compound	symmetry	functional	remark	enthalpy of mixing ΔH_mix from the R3m end members SrTlSCl and BaTlSCl [meV atom⁻¹]
BaSr2Tl3S3Cl3	#8	HSE	doubtful: it includes the strain energy of another functional's geometry	0.217